First-principles data

- ZrHfO₄ (Pc), complex formed by a tungsten-on-hafnium substitution and a lanthanum-on-hafnium substitution, an ordered alloy, in its lowest form at each charge: DD-r2SCAN (remark: the supercell may bias an open shell's anisotropy; not checked against measurements) slope of defect formation energy vs. (001) biaxial tensile strain, charge state -1, Fermi level at VBM -220 meV/%, formation energy strain slope, uniaxial tension ∥ [100], q = -1, EF − E_VBM = 0 -42 meV/%
- Mo (Im-3m), H interstitial at a ⟨100⟩ edge dislocation, Burgers vector ⟨100⟩, line along ⟨011⟩, glide plane (011), one defect per 8.9 Å of line: RPBE on PBEsol geometries (remark: the same calculation in r2SCAN missed its lab check in other metals) dislocation binding energy Eb (Eb > 0 means attraction) 1.05 eV
- Si-I, complex formed by substitutional sulfur and substitutional sulfur, net spin 0 μB at charge +2 and 1 μB at charge +1: HISS (remark: such values missed their lab check) vertical emission energy for radiative electron capture at charge state +2 0.33 eV, vertical optical ionization energy, electron to the conduction band, initial charge state +1 0.37 eV, vertical emission energy for radiative capture of a hole by the defect in charge state +1 1.05 eV, E_opt (vertical), hole photoionization to the valence band from charge +2 1.09 eV
- In-Ga-Zn oxide (amorphous, 2:3:1 metal atomic ratio), O atom (bonded to 2 In and 2 Zn at 1.95 to 2.21 Å), defect-free, quenched sample 3: r2SCAN with semicore states (remark: such values missed their lab check; a learned potential made the glass; the sign means little, as η is near 1) ¹⁷O NMR quadrupolar coupling parameter C_Q -1.91 MHz
- monoclinic HfO2 (P21/c), N on O's site next to Sn on Hf's site, in its lowest form at each charge: HSE (remark: not checked against measurements) lowest of the three principal elastic dipole components, charge -1, Fermi level pinned to the VBM (positive = lattice dilation) -1.0 eV, intermediate principal value of the force dipole tensor (elastic dipole, positive for dilation of the crystal) in the -1 charge state, EF at the valence band top 3.6 eV, largest principal value of the elastic dipole tensor in charge state -1 with the Fermi level at the VBM (positive for lattice expansion) 8.8 eV
- surface step Al(C₂H₅)Cl* → AlCl* + C₂H₅* on Al-terminated ZrAl₃(110) with the D0₂₃ structure: rev-vdW-DF2 aluminum-carbon distance in the activated complex (bond being broken) 2.47 angstrom, abs(ν_imag) at the TS, rigid slab 47 1/cm, net Bader charge on the adsorbate in the activated complex -0.80 e, zero-point energy correction to the forward activation energy -0.02 eV
- Ru(0001) covered by a quarter monolayer of hcp-hollow O in a (2×2) structure, band of the C-C stretch of CH bonded to two C and Ru (the 3rd highest in wavenumber of 3 such; 3 modes per cell) at the reacting site after the step RuCp2 → C10H9Ru* + H* (RuCp2 dissociates at a C-H bond of a ring), 1.0 nm² cell: r2SCAN+rVV10 (remark: the product may have lower forms) average length of the bonds undergoing the stretching vibration 1.438 angstrom, Cartesian force constant of the bonded pair projected onto the bond axis 25.8 eV/Å², contribution of the assigned motion to the band 55 %
- HCOOH adsorbed on Ir(111) precovered with 7.8 Cl per nm², 1.03 nm² cell: RPBE//rev-vdW-DF2 (remark: the same calculation in rev-vdW-DF2 missed its lab check on clean surfaces; the search may have missed a lower arrangement of the layer; it binds differently on the clean surface) adsorption energy relative to that on the clean surface (positive = destabilized) 0.11 eV
- BN (F-43m), complex formed by a vacant nitrogen site and a beryllium-on-boron substitution, charge +1, spin 1/2, about C3v symmetry, nucleus: B with 4 N at 1.55 to 1.61 Å, 2.4 Å from the atom with the most spin, mean of 3 alike: DD-PBE0 on HSE06 geometries isotropic ¹¹B hyperfine coupling constant 4.08 MHz, dipolar hyperfine coupling T of ¹¹B (A∥ = a_iso + 2T) 0.83 MHz, ¹¹B nuclear quadrupole coupling eQV_zz/h 0.71 MHz, atomic spin population (Voronoi partitioning) 0.006 electrons
- GeH(SiH₃)₂–SiH₃ + H2O (aqueous Ge–Si cleavage assisted by NH₃, SiGe cluster model), 3 further explicit waters, etchant at 1 mol/L, direct path with no adduct: B3LYP-D4/C-PCM (remark: this method missed its lab check; ωB97M-V's barriers for Ge and SiGe are far above those from measured etch rates) free energy rise between the two structures that determine the ωB97M-V barrier (25 °C) 181.8 kJ mol⁻¹
- monoclinic ZrO₂, copper-on-zirconium substitution: HSE (remark: this charge state isn't settled) Cu–O nearest-neighbour bond length for charge +3 1.77 angstrom, displacement of Cu from the lattice site in charge state +3 0.93 angstrom
- aqueous [Cu(C10H13N2O8)]⁻, octahedral, doublet, ligand bound by 2 amine N and 4 carboxyl O, protonated at carboxyl O; ligand, in any protonation state: ethylenediaminetetraacetate: B3LYP-D4/C-PCM with 12 explicit outer waters average Cu–O(carboxyl) bond length 2.169 angstrom, mean copper–amine nitrogen bond length 2.062 angstrom, total number of HBs donated to the outer solvating waters 1, no. of H-bonds accepted from outer H₂O 7
- CuCl(110), reaction Cu* + Cl* + 2 CO(g) → Cu vacancy + CuCl(CO)2(g) at a top Cu atom (originally bonded to 3 Cl), 1.60 nm² cell: r2SCAN+rVV10 (remark: not checked against measurements; the whole slab distorted, so it may not be the real surface) overall energy of reaction per atom etched 0.15 eV
- superlattice of alternating (111) layers of perovskite SrTiO₃ and BaZrO₃, 2 and 2 cation planes in turn, stress-free, space group P1, pseudocubic axes a ≤ b ≤ c: r2SCAN+rVV10 (remark: not checked against measurements; functionals disagree on how polar it is; the cell is polar, so this may be a frozen ferroelectric's response; omits the quantum motion that keeps real SrTiO3 non-polar) ionic polarization calculated from formal charges 1.4 μC cm⁻²
- Mg-W co-doped h-BN-like GaN (6.25% Mg, 2.08% W of cation sites), constrained to be planar, stress-free, one quasi-random Ga44Mg3WN48 cell: GGA-PBEsol (remark: not checked against measurements) a-axis lattice constant 3.328 angstrom, unit-cell dimension along the c axis 4.687 angstrom
- alpha-Al₂O₃ (R-3c), complex formed by a hydrogen interstitial defect and a gallium-on-aluminum substitution, net spin 1 μB at charge -2 and 0 μB at charge -3, in a metastable form at charge -3: r²SCAN (remark: the pair isn't bound at some charges; one charge would lose its carrier to a band; this method missed its lab check) trap level Et − Ev (-2/-3) 7.29 eV, trap depth Ec − Et (-2/-3) -0.14 eV